Computed values

PBEsol + Boltzmann transport with a constant mean free path run on beta-ZrSi [Cmcm], relaxed using the r2SCAN functional, c the shortest axis and b the longest (remark: the same calculation in r2SCAN missed its lab check; a component's sign depends on the scattering that is assumed) finished: ordinary weak-field Hall coefficient at 295 K (negative if electron-like) (field along a) = -12.2 ×10⁻¹⁰ m³/C, ordinary weak-field Hall coefficient at 295 K (negative if electron-like) (field along b) = -1.18 ×10⁻¹⁰ m³/C, ordinary weak-field Hall coefficient at 295 K (negative if electron-like) (field along c) = -17.8 ×10⁻¹⁰ m³/C, ordinary weak-field Hall coefficient at 295 K (negative if electron-like) (averaged over directions) = -10.4 ×10⁻¹⁰ m³/C
r²SCAN run on indium zinc oxide (amorphous, 1 In per 1 Zn), O atom (bonded to 3 In; 3.55 Å from the defect) at an O vacancy holding two H (charge +2; as one H on metal and a hydroxyl; the missing O was bonded to 4 In; nearest metals In at 2.0 Å, In at 2.1 Å, In at 2.4 Å, In at 2.6 Å and In at 3.5 Å) (remark: such values missed their lab check; a learned potential made the glass) finished: quadrupole coupling C_Q of ¹⁷O = 4.99 MHz, field-gradient asymmetry η = 0.21
PBEsol (partly with r2SCAN force constants) + T-matrix and Boltzmann transport run on 3C-SiC [F-43m], As on Si's site, charge +1, no free-carrier scattering, 1e20 defects/cm³ (remark: the same calculation in r2SCAN missed its lab check on dopants that give free carriers; the defect's scattering is probably a little low; may not be converged in the phonon mesh) finished: lattice thermal conductivity at 200 K = 369 W/(m K), lattice thermal conductivity at 400 K = 188 W/(m K), lattice thermal conductivity at 600 K = 130 W/(m K)
PBE0-D3(BJ)/SMD//B3LYP-D4 run on rupture of the Si–N bond of Si(NH2)3-N(SiH3)2 (a model cluster for silicon nitride) by a water molecule with the aid of the F⁻ anion in aqueous solution, 3 added explicit waters, c(etchant) = 1 mol/L, along the associative path (remark: this method missed its lab check; ωB97M-V's Si-N barriers are far below those from measured etch rates) finished: Gibbs energy barrier at 25 °C (largest rise from the reactants or any minimum reached first) = 84.6 kJ/mol, log10 of the Eyring rate per bond in s⁻¹ (25 °C, 1 mol/L of etchant) = -2.0
harmonic transition-state theory on rev-vdW-DF2 run on CH3CH* dissociation into CH3* and CH* on Mo(110) (remark: this method missed its lab check on barriers) finished: log10 of the forward rate constant in s⁻¹ (200 °C) = 3.5, log10 of the forward rate constant in s⁻¹ (300 °C) = 5.3, log10 of the forward rate constant in s⁻¹ (400 °C) = 6.6, log10 of the backward rate constant in s⁻¹ (300 °C, per site at unit coverages) = -2.7
HSE06 + Boltzmann transport with a constant mean free path run on tetragonal SrSnP [P4/nmm], at the r2SCAN equilibrium geometry (remark: the same calculation in r2SCAN missed its lab check; without dispersion, so weakly bound layers or chains may lie too far apart; so anisotropic that a polycrystal's value can lie far from the mean) finished: ordinary weak-field Hall coefficient at 295 K (negative if electron-like) (field along a) = -2.08 ×10⁻¹⁰ m³/C, ordinary weak-field Hall coefficient at 295 K (negative if electron-like) (field along c) = -3.62 ×10⁻¹⁰ m³/C, ordinary weak-field Hall coefficient at 295 K (negative if electron-like) (averaged over directions) = -2.59 ×10⁻¹⁰ m³/C
RPBE on rescaled rev-vdW-DF2 geometries run on S in place of one Al atom in the top plane of the Al-terminated θ-CuAl2(001) surface (remark: the same calculation in rev-vdW-DF2 missed its lab check on pure metals; metastable, as the impurity lies lower away from the site) finished: substitution energy (S taken from gaseous H2S minus H2, Al returned to solid Al) = -0.19 eV, segregation energy (from the like site 4.7 Å deep, negative if this site is favored) = -1.20 eV
r2SCAN+rVV10 run on Cu2O(100) with 5.6 bridging OH per 100 Å² (model for the native oxide on copper), reaction C5H7O2* + H* → Hacac at a full inhibitor layer of acetylacetone (enol) (bound by Hacac + OH* → C5H7O2* + H2O; 2.8 per nm²), 1.43 nm² supercell (remark: this method missed its lab check on layers' densities and losses; the saddle may be that of another motion) finished: activation barrier = 1.87 eV